Task: estimate the r²SCAN result for Ca migration by the vacancy mechanism in hexagonal La2O3 [P-3m1] (path: the lowest for long-range travel within one plane, on La's site, paired with a vacancy of La, charge -4) (remark: the pair may not be bound; a rival form or path lies close; not checked against measurements).
Answer: lowest principal value of the saddle's elastic dipole less the ground state's orientation average (positive if it expands the crystal) 0.4 eV, middle principal value of the saddle's elastic dipole less the ground state's orientation average (positive if it expands the crystal) 6.2 eV and highest principal value of the saddle's elastic dipole less the ground state's orientation average (positive if it expands the crystal) 17.4 eV

Task: estimate the ωB97M-V/SMD//B3LYP-D4 result for the wet-etch reaction in which liquid water breaks the Si-Si bond of silicon modeled as a SiH(SiH3)2-SiH3 cluster (+6 explicit H2O, pure H2O, associative) (remark: this method missed its lab check).
Answer: gas-phase electronic part of the Gibbs energy barrier at 25 °C 138.3 kJ/mol, continuum solvation part of the Gibbs energy barrier at 25 °C -51.0 kJ/mol, zero-point part of the Gibbs energy barrier at 25 °C 2.3 kJ/mol, thermal enthalpy part of the Gibbs energy barrier at 25 °C -2.4 kJ/mol and entropic (-TΔS) part of the Gibbs energy barrier at 25 °C 52.9 kJ/mol

Task: estimate the HSE result for a C_B-C_B pair in c-BN (charge -1, spin 1/2, about C1 symmetry, nucleus: B with 4 N at 1.55 to 1.59 Å, 2.61 Å from the atom with the most spin) (remark: this charge is never the stable one; in a test radical the isotropic part was over 25% off the all-electron value).
Answer: isotropic ¹¹B hyperfine coupling a 25.9 MHz and axial ¹¹B hyperfine coupling b (A∥ = a + 2b) 2.66 MHz

Task: estimate the r²SCAN result for O_i near the o-Hf0.5Zr0.5O2(100)/a-Al2O3 interface (0.6 Å into the orthorhombic Hf0.5Zr0.5O2 from interface 1, bonded to 1 Al + 1 Hf + 1 O + 1 Zr at charge +2, bonded to 1 Al + 1 Hf + 1 Zr at charge -2) (remark: one site in one model; a metastable level in HSE06; the defect moves or rebonds away from this site; the same calculation in HSE06 missed its lab check).
Answer: transition level above valence band of orthorhombic Hf0.5Zr0.5O2 (+2/+1) 0.58 eV, transition level above valence band of orthorhombic Hf0.5Zr0.5O2 (0/-1) 1.75 eV and transition level above valence band of orthorhombic Hf0.5Zr0.5O2 (-1/-2) 1.43 eV

Task: estimate the r2SCAN+rVV10 result for SiMe3Cl adsorbed on hydroxylated α-Al2O3(1-102), with 4.1 terminal OH and 4.1 bridging OH per nm² (molecular adsorbate, areal density 0.82 nm⁻²) (remark: not checked against measurements; at best metastable, as a reacted form is lower in r2SCAN+rVV10).
Answer: adsorption energy (negative if bound) -0.56 eV

Task: estimate the CCSD(T)//ωB97X-D3(BJ) result for the gas-phase dissociative ionization e⁻ + Sb(NMe2) → Sb + NMe2⁺ (rearranged) + 2 e⁻ (remark: not checked against measurements; a ground state's spin is unsure).
Answer: thermochemical threshold energy at 0 K 7.53 eV

Task: estimate the rev-vdW-DF2 result for the reaction SiH3N(CH3)2* → SiH2N(CH3)2* + H* on Si-terminated CoSi2(111) precovered with 3.4 (EtCp) per nm² (slab area 1.49 × 10⁻¹⁴ cm² per cell) (remark: this method missed its lab check on clean surfaces' barriers; the layer has a lower arrangement that the search missed; the barrier may be too high, as the path starts above the reactants' lowest state).
Answer: activation barrier from the adsorbed reactant 1.77 eV and energy of the transition state relative to the gas-phase reactant 1.37 eV

Task: estimate the ωB97M-V//r2SCAN+rVV10 result for the reaction O-H* + SiH(NMe2)3 → O-SiH(NMe2)2* + HNMe2 (first ligand exchange) on monoclinic ZrO2(-111) with a bridging hydroxyl coverage of 4.5 OH/nm² (slab model with a 1.33 nm² lateral cell) (remark: r2SCAN+rVV10 missed its lab check on barriers; the path ends above the lowest product, and the step's own rise may be far lower).
Answer: overall barrier (largest rise from any state to a later one, desorption included) 0.61 eV

Q: What does HSE give for the point defect S_Si in 4H-SiC (4H polytype, charge -1, spin 1/2, on the quasi-cubic site of Si, about Cs symmetry, nucleus: C with 4 Si at 1.88 to 1.89 Å, 2.96 Å from the atom with the most spin, mean of 2 alike)?
A: The isotropic ¹³C hyperfine coupling a is 20.8 MHz, the axial ¹³C hyperfine coupling b (A∥ = a + 2b) is 0.31 MHz, the net spin on the atom (in its Voronoi cell) is 0.012 electrons and the net s spin on the atom (in its PAW sphere) is 0.003 electrons.

Task: estimate the r²SCAN result for a Hf_Si-C_Si pair in beta-Si3N4 (lowest-energy structure taken separately for each charge) (remark: the supercell may bias an open shell's anisotropy; not checked against measurements).
Answer: slope of the formation energy with tensile biaxial strain in the (001) plane (charge -1, Fermi level at the valence band top) -272 meV/%, slope of the formation energy with tensile strain under uniaxial stress along [100] (charge -1, Fermi level at the valence band top, minimum over orientations) -290 meV/% and slope of the formation energy with tensile strain under uniaxial stress along [100] (charge -1, Fermi level at the valence band top, maximum over orientations) 56 meV/%

Q: What does r2SCAN+rVV10 give for the band of the antisymmetric Mo-Cl stretch of Cl bonded to Mo (mixed with the skeletal bend at Mo bonded to four Cl and two O; skeletal bend at Si bonded to four O; 2 modes per cell) at the reacting site before the step O-H* + O-MoCl4* → (O)2MoCl3* + HCl (earlier: MoCl5 binds at O-H and loses Cl as HCl) on OH-terminated amorphous SiO2 (4.1 OH nm⁻²) (computational cell 1.5 nm² in area) (remark: one small patch, and a learned potential made the glass; less sure, as it couples to atoms that were held)?
A: The share of the named motion in the band is 49 %.

Task: estimate the rev-vdW-DF2 result for the reaction cyclo[CCCHCHCHCH]* → cyclo[CCCCHCHCH]* + H* on Si-terminated tetragonal WSi2(112) precovered with 14.5 Si per nm² (slab area 1.24 × 10⁻¹⁴ cm² per cell) (remark: this method missed its lab check on clean surfaces' barriers; the barrier may be far too high, as the path may not begin at the reactant's lowest pose; the surface itself rearranges; the search may have missed a lower arrangement of the layer).
Answer: energy of the transition state less that on the clean surface, both relative to the gas -0.11 eV